Relaxed structures from a DFT study of interstitial H at the threading edge (a-type) dislocation in GaN (P63mc)

They can include metastable forms and reference structures, such as a clean host or a free molecule. Learned potentials proposed many of the starting structures, and made any amorphous part.

The defect in the dipole's cell (Ga340HN340, charge +3), relaxed in r2SCAN:
681
Lattice="27.1075 0 -0.0001 1.6682 27.6389 -0.0003 0 0 10.3674" pbc="T T T"
Ga 19.43 0.18 0.002
Ga 22.784 0.184 0.004
Ga 16.035 0.349 0.001
Ga 26.203 0.35 0.005
Ga 2.503 0.529 0.002
Ga 12.64 0.545 0.001
Ga 5.9 0.688 0.002
Ga 9.259 0.698 0.001
Ga 24.442 2.934 -0.001
Ga 0.71 3.079 0
Ga 4.128 3.271 0.001
Ga 7.589 3.451 0.003
Ga 27.42 8.503 -0.001
Ga 3.353 8.715 0.002
Ga 25.784 11.224 -0.001
Ga 7.651 11.913 0
Ga 21.192 13.914 -0.001
Ga 3.099 14.435 -0.001
Ga 12.23 14.523 -0.001
Ga 6.124 14.616 0
Ga 9.192 14.645 0
Ga 22.719 16.607 0.001
Ga 1.555 17.148 0
Ga 4.583 17.332 0.001
Ga 13.787 17.257 -0.001
Ga 7.658 17.412 0
Ga 10.739 17.383 0
Ga 18.452 19.809 0
Ga 27.023 19.854 0.012
Ga 2.966 20.04 0.002
Ga 15.423 19.991 0
Ga 6.078 20.149 0
Ga 12.335 20.117 0
Ga 9.211 20.174 0
Ga 28.229 22.688 0.003
Ga 4.367 22.835 0
Ga 22.752 25.029 0.021
Ga 19.28 25.224 0.007
Ga 26.281 25.27 0.016
Ga 2.567 25.437 0.003
Ga 15.885 25.429 0.001
Ga 5.923 25.582 0
Ga 9.238 25.634 0
Ga 12.545 25.58 -0.001
Ga 25.12 22.601 0.117
N 21.163 8.381 1.946
N 24.304 8.4 1.946
N 18.033 8.452 1.946
N 27.424 8.515 1.946
N 14.941 8.602 1.945
N 3.36 8.731 1.941
N 11.93 8.818 1.935
N 6.186 9.136 1.9
N 9.125 9.201 1.891
N 19.654 11.204 1.939
N 22.718 11.16 1.938
N 25.776 11.243 1.938
N 16.623 11.357 1.941
N 1.676 11.453 1.939
N 13.632 11.563 1.939
N 4.609 11.765 1.929
N 10.701 11.837 1.926
N 7.646 11.925 1.925
N 21.205 13.948 1.931
N 24.231 13.965 1.929
N 18.204 14.108 1.936
N 27.219 14.176 1.934
N 15.222 14.323 1.939
N 3.077 14.452 1.936
N 12.243 14.538 1.936
N 6.113 14.625 1.935
N 9.195 14.651 1.935
N 22.732 16.68 1.919
N 19.762 16.833 1.928
N 25.678 16.88 1.924
N 16.799 17.083 1.94
N 1.535 17.165 1.939
N 4.572 17.341 1.94
N 13.797 17.272 1.94
N 7.655 17.415 1.94
N 10.744 17.39 1.94
N 21.343 19.517 1.908
N 24.145 19.544 1.861
N 18.442 19.827 1.941
N 27.03 19.867 1.944
N 2.97 20.047 1.942
N 15.417 20.002 1.943
N 6.078 20.149 1.944
N 12.334 20.121 1.944
N 9.211 20.173 1.944
N 20.516 22.46 1.939
N 17.274 22.659 1.948
N 19.434 0.147 1.972
N 22.781 0.146 1.972
N 16.035 0.321 1.966
N 26.192 0.305 1.967
N 2.498 0.495 1.965
N 12.64 0.519 1.965
N 5.897 0.669 1.969
N 9.256 0.683 1.97
N 17.809 2.927 1.963
N 21.121 2.87 1.962
N 24.439 2.907 1.963
N 0.709 3.048 1.964
N 14.446 3.084 1.963
N 4.126 3.243 1.969
N 11.039 3.286 1.968
N 7.586 3.451 1.983
N 19.513 5.629 1.956
N 22.766 5.612 1.956
N 16.248 5.723 1.958
N 26.041 5.676 1.958
N 2.263 5.829 1.965
N 12.931 5.894 1.963
N 5.681 6.098 1.979
N 9.516 6.174 1.976
N 24.949 22.4 1.953
N 28.22 22.661 1.954
N 4.367 22.819 1.953
N 14.057 22.805 1.951
N 7.607 22.896 1.952
N 10.836 22.89 1.952
N 22.753 24.972 1.993
N 19.272 25.2 1.973
N 26.249 25.195 1.975
N 2.559 25.4 1.962
N 15.88 25.407 1.962
N 5.919 25.558 1.961
N 9.235 25.617 1.961
N 12.543 25.562 1.961
H 24.176 20.538 2.141
Ga 19.457 2.008 2.592
Ga 22.782 2.005 2.593
Ga 26.154 2.143 2.593
Ga 16.094 2.16 2.593
Ga 2.452 2.327 2.597
Ga 12.703 2.355 2.595
Ga 5.884 2.517 2.601
Ga 9.288 2.534 2.6
Ga 21.134 4.714 2.59
Ga 24.413 4.749 2.591
Ga 17.862 4.77 2.59
Ga 0.628 4.877 2.594
Ga 14.552 4.916 2.592
Ga 4.016 5.065 2.603
Ga 11.166 5.114 2.599
Ga 7.569 5.298 2.64
Ga 22.738 7.449 2.591
Ga 19.578 7.467 2.591
Ga 25.898 7.51 2.592
Ga 1.917 7.645 2.594
Ga 16.439 7.558 2.591
Ga 13.347 7.707 2.591
Ga 4.949 7.848 2.595
Ga 10.352 7.907 2.588
Ga 21.174 10.211 2.591
Ga 24.269 10.229 2.591
Ga 18.095 10.287 2.591
Ga 27.341 10.347 2.593
Ga 15.061 10.442 2.591
Ga 3.245 10.568 2.593
Ga 12.072 10.655 2.59
Ga 6.166 10.934 2.597
Ga 9.156 10.984 2.594
Ga 19.66 13.027 2.59
Ga 22.721 12.978 2.589
Ga 25.781 13.065 2.589
Ga 16.648 13.195 2.589
Ga 1.676 13.289 2.589
Ga 13.665 13.408 2.589
Ga 4.64 13.583 2.594
Ga 10.692 13.65 2.593
Ga 7.661 13.728 2.595
Ga 21.2 15.752 2.587
Ga 24.259 15.764 2.589
Ga 18.205 15.936 2.589
Ga 27.248 16.002 2.584
Ga 15.236 16.168 2.589
Ga 3.106 16.281 2.591
Ga 6.133 16.446 2.593
Ga 12.239 16.368 2.591
Ga 9.195 16.474 2.592
Ga 22.741 18.447 2.593
Ga 19.785 18.637 2.591
Ga 25.698 18.681 2.584
Ga 16.861 18.926 2.591
Ga 1.51 19.001 2.593
Ga 13.838 19.108 2.59
Ga 4.554 19.172 2.592
Ga 7.652 19.246 2.591
Ga 10.759 19.222 2.59
Ga 18.764 21.646 2.594
Ga 26.644 21.681 2.576
Ga 15.611 21.831 2.587
Ga 2.787 21.873 2.586
Ga 6.01 21.98 2.588
Ga 9.22 22.007 2.588
Ga 12.421 21.954 2.587
Ga 24.564 24.184 2.592
Ga 20.923 24.267 2.606
Ga 17.507 24.482 2.592
Ga 28.019 24.487 2.587
Ga 14.169 24.638 2.589
Ga 4.279 24.651 2.589
Ga 7.591 24.732 2.589
Ga 10.875 24.726 2.589
Ga 22.777 26.876 2.596
Ga 19.357 27.044 2.594
Ga 26.189 27.036 2.591
Ga 2.502 27.233 2.593
Ga 15.958 27.24 2.593
Ga 5.898 27.397 2.593
Ga 12.584 27.403 2.592
Ga 9.247 27.46 2.593
Ga 7.674 8.406 2.715
Ga 21.617 21.185 2.741
N 21.135 4.731 4.549
N 17.862 4.789 4.549
N 24.416 4.772 4.549
N 19.578 7.471 4.538
N 22.739 7.455 4.538
N 25.9 7.516 4.537
N 1.917 7.646 4.534
N 16.441 7.558 4.536
N 13.354 7.701 4.531
N 4.944 7.839 4.527
N 10.369 7.893 4.519
N 7.683 8.139 4.515
N 21.173 10.206 4.532
N 24.276 10.225 4.532
N 18.087 10.275 4.532
N 27.355 10.335 4.532
N 15.051 10.424 4.533
N 3.265 10.55 4.532
N 12.059 10.635 4.529
N 6.187 10.89 4.515
N 9.144 10.944 4.509
N 19.648 13.01 4.526
N 22.725 12.968 4.526
N 25.8 13.05 4.526
N 16.634 13.174 4.53
N 1.699 13.268 4.529
N 13.648 13.382 4.531
N 4.661 13.555 4.525
N 10.678 13.622 4.524
N 7.665 13.702 4.522
N 21.187 15.727 4.513
N 24.274 15.746 4.516
N 18.198 15.917 4.526
N 27.263 15.986 4.522
N 15.227 16.143 4.532
N 3.119 16.259 4.53
N 12.228 16.345 4.531
N 6.139 16.427 4.529
N 9.191 16.454 4.529
N 22.748 18.399 4.491
N 19.815 18.627 4.516
N 25.657 18.689 4.507
N 16.877 18.905 4.535
N 1.492 18.982 4.534
N 13.842 19.091 4.536
N 4.548 19.158 4.536
N 7.65 19.235 4.536
N 10.758 19.209 4.536
N 26.637 21.665 4.54
N 15.639 21.826 4.547
N 2.775 21.87 4.546
N 6.004 21.982 4.544
N 9.22 22.008 4.544
N 12.429 21.953 4.545
N 19.455 2.031 4.557
N 22.786 2.031 4.557
N 16.092 2.189 4.555
N 26.16 2.182 4.554
N 2.458 2.368 4.559
N 12.701 2.389 4.559
N 5.889 2.549 4.569
N 9.286 2.562 4.569
N 0.63 4.909 4.551
N 14.553 4.941 4.551
N 4.023 5.106 4.564
N 11.164 5.149 4.562
N 7.584 5.322 4.598
N 21.97 21.227 4.551
N 18.855 21.636 4.556
N 20.944 24.27 4.577
N 24.565 24.269 4.556
N 17.522 24.491 4.558
N 28.016 24.51 4.557
N 4.276 24.67 4.552
N 7.59 24.748 4.551
N 10.877 24.74 4.551
N 14.176 24.651 4.553
N 22.776 26.899 4.57
N 19.36 27.068 4.561
N 26.194 27.084 4.557
N 2.504 27.269 4.556
N 15.96 27.268 4.557
N 5.901 27.427 4.558
N 12.583 27.428 4.558
N 9.248 27.484 4.558
Ga 19.429 0.181 5.186
Ga 22.784 0.184 5.188
Ga 16.033 0.351 5.186
Ga 26.203 0.35 5.187
Ga 2.503 0.53 5.186
Ga 12.639 0.546 5.185
Ga 5.9 0.688 5.185
Ga 9.258 0.698 5.185
Ga 17.808 2.949 5.181
Ga 21.121 2.891 5.182
Ga 24.442 2.934 5.183
Ga 0.71 3.079 5.184
Ga 14.448 3.107 5.182
Ga 4.128 3.271 5.185
Ga 11.041 3.31 5.183
Ga 7.588 3.451 5.186
Ga 19.515 5.635 5.179
Ga 22.765 5.62 5.18
Ga 16.255 5.727 5.177
Ga 26.037 5.686 5.179
Ga 2.256 5.836 5.179
Ga 12.941 5.893 5.175
Ga 5.684 6.099 5.178
Ga 9.509 6.175 5.173
Ga 18.036 8.44 5.18
Ga 21.163 8.373 5.181
Ga 24.302 8.392 5.181
Ga 27.419 8.503 5.183
Ga 14.95 8.585 5.181
Ga 3.353 8.715 5.186
Ga 11.944 8.8 5.181
Ga 6.218 9.096 5.176
Ga 9.105 9.161 5.171
Ga 22.718 11.144 5.182
Ga 19.648 11.185 5.181
Ga 25.784 11.225 5.182
Ga 16.618 11.337 5.181
Ga 1.685 11.434 5.182
Ga 13.63 11.544 5.181
Ga 4.627 11.746 5.182
Ga 10.69 11.819 5.181
Ga 7.651 11.913 5.183
Ga 21.193 13.918 5.182
Ga 24.242 13.936 5.183
Ga 18.189 14.087 5.181
Ga 27.239 14.152 5.182
Ga 15.209 14.303 5.18
Ga 3.099 14.434 5.183
Ga 12.231 14.523 5.182
Ga 6.124 14.616 5.184
Ga 9.192 14.645 5.183
Ga 22.719 16.614 5.179
Ga 19.75 16.814 5.182
Ga 25.701 16.837 5.187
Ga 1.556 17.147 5.185
Ga 16.787 17.062 5.181
Ga 4.584 17.332 5.185
Ga 13.787 17.257 5.183
Ga 7.658 17.412 5.184
Ga 10.74 17.383 5.184
Ga 21.362 19.52 5.18
Ga 18.458 19.808 5.184
Ga 27.022 19.857 5.195
Ga 2.966 20.041 5.189
Ga 15.424 19.99 5.184
Ga 6.077 20.15 5.184
Ga 12.335 20.117 5.183
Ga 9.211 20.174 5.183
Ga 20.621 22.438 5.202
Ga 17.309 22.658 5.184
Ga 28.228 22.687 5.197
Ga 4.366 22.835 5.185
Ga 14.068 22.812 5.183
Ga 7.608 22.908 5.183
Ga 10.839 22.899 5.182
Ga 22.752 25.028 5.203
Ga 19.275 25.229 5.192
Ga 26.279 25.27 5.2
Ga 2.566 25.437 5.187
Ga 15.883 25.431 5.185
Ga 5.923 25.582 5.184
Ga 9.238 25.634 5.183
Ga 12.544 25.58 5.183
Ga 24.112 19.34 5.344
Ga 25.124 22.606 5.314
N 26.198 0.315 7.149
N 2.499 0.496 7.149
N 12.642 0.517 7.149
N 17.809 2.927 7.146
N 21.12 2.872 7.146
N 24.44 2.91 7.147
N 0.711 3.051 7.147
N 14.447 3.082 7.147
N 19.512 5.629 7.139
N 22.766 5.612 7.139
N 16.247 5.723 7.142
N 26.042 5.677 7.142
N 2.264 5.83 7.148
N 12.931 5.893 7.147
N 21.163 8.379 7.13
N 24.304 8.399 7.13
N 18.032 8.45 7.13
N 27.425 8.514 7.13
N 14.941 8.601 7.129
N 3.361 8.732 7.125
N 11.929 8.818 7.118
N 6.186 9.136 7.084
N 9.125 9.201 7.075
N 19.652 11.199 7.122
N 22.718 11.157 7.122
N 25.777 11.241 7.122
N 16.622 11.355 7.124
N 1.676 11.453 7.123
N 13.632 11.563 7.123
N 4.609 11.766 7.113
N 10.701 11.837 7.109
N 7.646 11.925 7.109
N 21.198 13.934 7.113
N 24.233 13.957 7.114
N 18.201 14.105 7.12
N 27.219 14.178 7.119
N 15.221 14.323 7.123
N 3.077 14.452 7.12
N 12.243 14.539 7.119
N 6.113 14.625 7.119
N 9.195 14.652 7.118
N 22.715 16.632 7.092
N 19.757 16.825 7.114
N 25.679 16.883 7.115
N 16.797 17.083 7.124
N 1.536 17.164 7.122
N 4.572 17.341 7.123
N 13.796 17.272 7.123
N 7.655 17.415 7.123
N 10.744 17.39 7.123
N 21.329 19.491 7.092
N 18.443 19.823 7.123
N 27.022 19.869 7.121
N 2.964 20.045 7.128
N 15.418 20.001 7.126
N 6.076 20.148 7.128
N 12.335 20.121 7.127
N 9.211 20.173 7.128
N 24.986 22.481 7.136
N 17.306 22.647 7.14
N 28.215 22.659 7.145
N 4.365 22.818 7.137
N 14.067 22.802 7.137
N 7.608 22.896 7.136
N 10.839 22.889 7.136
N 2.56 25.402 7.146
N 15.886 25.401 7.146
N 5.919 25.558 7.145
N 9.236 25.616 7.145
N 12.545 25.56 7.145
N 19.434 0.149 7.155
N 22.783 0.152 7.156
N 16.038 0.316 7.15
N 5.898 0.669 7.153
N 9.257 0.682 7.153
N 4.127 3.243 7.152
N 11.04 3.285 7.152
N 7.587 3.451 7.166
N 5.682 6.098 7.163
N 9.516 6.174 7.159
N 24.078 19.586 7.156
N 20.601 22.42 7.159
N 22.761 24.984 7.175
N 19.285 25.187 7.158
N 26.262 25.224 7.158
Ga 19.456 2.009 7.776
Ga 22.781 2.009 7.776
Ga 26.157 2.149 7.777
Ga 16.095 2.157 7.776
Ga 2.453 2.328 7.78
Ga 12.704 2.353 7.779
Ga 5.885 2.517 7.785
Ga 9.288 2.533 7.784
Ga 21.134 4.715 7.774
Ga 17.861 4.77 7.774
Ga 24.413 4.751 7.775
Ga 0.629 4.879 7.778
Ga 14.552 4.914 7.775
Ga 4.017 5.066 7.786
Ga 11.166 5.113 7.783
Ga 7.569 5.297 7.824
Ga 22.738 7.449 7.774
Ga 19.577 7.467 7.774
Ga 25.899 7.51 7.776
Ga 1.918 7.645 7.778
Ga 16.438 7.557 7.774
Ga 13.346 7.707 7.774
Ga 4.949 7.848 7.779
Ga 10.352 7.906 7.772
Ga 21.174 10.209 7.774
Ga 24.27 10.229 7.775
Ga 18.093 10.284 7.775
Ga 27.342 10.347 7.776
Ga 15.06 10.441 7.775
Ga 3.245 10.568 7.777
Ga 12.071 10.655 7.774
Ga 6.166 10.934 7.78
Ga 9.156 10.984 7.778
Ga 19.654 13.02 7.773
Ga 22.72 12.975 7.772
Ga 25.783 13.063 7.773
Ga 16.646 13.193 7.773
Ga 1.676 13.29 7.773
Ga 13.664 13.407 7.773
Ga 4.64 13.583 7.777
Ga 10.692 13.65 7.777
Ga 7.661 13.728 7.778
Ga 21.188 15.734 7.773
Ga 24.26 15.761 7.768
Ga 18.2 15.933 7.772
Ga 27.244 16.009 7.769
Ga 15.235 16.168 7.773
Ga 3.105 16.282 7.775
Ga 6.133 16.446 7.777
Ga 12.238 16.368 7.775
Ga 9.195 16.474 7.776
Ga 22.742 18.406 7.751
Ga 19.785 18.634 7.776
Ga 25.637 18.728 7.757
Ga 16.863 18.926 7.774
Ga 1.493 19.001 7.774
Ga 13.839 19.109 7.774
Ga 4.55 19.172 7.775
Ga 7.651 19.246 7.774
Ga 10.759 19.222 7.774
Ga 18.824 21.631 7.776
Ga 26.611 21.675 7.754
Ga 15.629 21.829 7.77
Ga 2.781 21.872 7.768
Ga 6.009 21.98 7.771
Ga 9.221 22.007 7.771
Ga 12.426 21.954 7.771
Ga 24.58 24.221 7.776
Ga 20.947 24.252 7.789
Ga 17.517 24.474 7.775
Ga 28.017 24.487 7.768
Ga 14.173 24.636 7.773
Ga 4.279 24.65 7.772
Ga 7.591 24.731 7.773
Ga 10.876 24.726 7.773
Ga 22.777 26.881 7.779
Ga 19.363 27.036 7.777
Ga 26.196 27.053 7.776
Ga 2.503 27.234 7.776
Ga 15.961 27.236 7.776
Ga 5.898 27.397 7.776
Ga 12.585 27.402 7.776
Ga 9.247 27.459 7.777
Ga 7.674 8.406 7.899
Ga 21.842 21.143 7.868
N 19.455 2.031 9.741
N 22.786 2.032 9.741
N 16.093 2.188 9.739
N 26.16 2.182 9.739
N 2.458 2.368 9.743
N 12.701 2.388 9.742
N 21.135 4.731 9.732
N 17.861 4.789 9.733
N 24.416 4.772 9.733
N 0.63 4.909 9.736
N 14.554 4.94 9.735
N 4.023 5.106 9.748
N 11.164 5.148 9.746
N 19.578 7.47 9.722
N 22.739 7.455 9.722
N 25.9 7.516 9.721
N 1.917 7.646 9.718
N 16.441 7.557 9.72
N 13.354 7.701 9.714
N 4.944 7.839 9.711
N 10.369 7.893 9.703
N 7.683 8.139 9.699
N 21.173 10.205 9.716
N 24.276 10.224 9.716
N 18.087 10.274 9.716
N 27.355 10.335 9.716
N 15.051 10.424 9.716
N 3.264 10.551 9.716
N 12.059 10.635 9.713
N 6.187 10.89 9.698
N 9.144 10.944 9.693
N 19.646 13.008 9.711
N 22.725 12.967 9.71
N 25.801 13.049 9.71
N 16.633 13.173 9.714
N 1.698 13.269 9.713
N 13.648 13.382 9.715
N 4.661 13.555 9.709
N 10.678 13.622 9.708
N 7.665 13.702 9.705
N 21.185 15.721 9.703
N 24.272 15.744 9.7
N 18.195 15.915 9.71
N 27.26 15.99 9.708
N 15.226 16.143 9.716
N 3.118 16.259 9.714
N 12.228 16.345 9.714
N 6.139 16.426 9.713
N 9.191 16.454 9.713
N 22.715 18.369 9.668
N 19.803 18.626 9.704
N 25.661 18.694 9.69
N 16.874 18.905 9.718
N 1.491 18.982 9.718
N 13.842 19.091 9.72
N 4.549 19.158 9.719
N 7.65 19.234 9.719
N 10.758 19.209 9.719
N 22.054 21.201 9.74
N 18.878 21.628 9.736
N 26.634 21.661 9.726
N 15.646 21.825 9.73
N 2.775 21.87 9.729
N 6.004 21.982 9.728
N 9.221 22.008 9.727
N 12.432 21.953 9.728
N 17.527 24.489 9.741
N 28.016 24.51 9.74
N 4.276 24.67 9.736
N 7.591 24.748 9.734
N 10.878 24.74 9.734
N 14.178 24.651 9.736
N 19.363 27.063 9.744
N 26.195 27.086 9.743
N 2.504 27.269 9.74
N 15.961 27.266 9.74
N 5.901 27.427 9.741
N 12.584 27.428 9.741
N 9.248 27.484 9.742
N 5.889 2.549 9.753
N 9.286 2.562 9.752
N 7.584 5.322 9.781
N 20.956 24.263 9.759
N 24.57 24.274 9.751
N 22.777 26.899 9.755
Ga 24.074 19.421 10.339
Ga 17.808 2.948 10.365
Ga 21.121 2.891 10.366
Ga 14.448 3.107 10.365
Ga 11.041 3.309 10.366
Ga 19.515 5.635 10.363
Ga 22.765 5.62 10.363
Ga 16.255 5.727 10.361
Ga 26.037 5.686 10.363
Ga 2.256 5.836 10.363
Ga 12.941 5.893 10.358
Ga 5.684 6.099 10.362
Ga 9.509 6.175 10.356
Ga 18.036 8.44 10.364
Ga 21.163 8.373 10.364
Ga 24.302 8.392 10.365
Ga 14.95 8.585 10.365
Ga 11.944 8.8 10.365
Ga 6.218 9.096 10.36
Ga 9.105 9.161 10.354
Ga 22.719 11.143 10.365
Ga 19.648 11.183 10.366
Ga 16.618 11.337 10.365
Ga 1.685 11.434 10.366
Ga 13.63 11.544 10.364
Ga 4.627 11.746 10.366
Ga 10.69 11.819 10.365
Ga 24.243 13.935 10.365
Ga 18.189 14.086 10.364
Ga 27.238 14.154 10.363
Ga 15.208 14.302 10.364
Ga 19.749 16.811 10.363
Ga 25.693 16.846 10.358
Ga 16.786 17.062 10.365
Ga 21.35 19.513 10.351
Ga 20.649 22.421 10.351
Ga 17.32 22.656 10.358
Ga 14.071 22.812 10.364
Ga 7.609 22.908 10.366
Ga 10.84 22.899 10.365
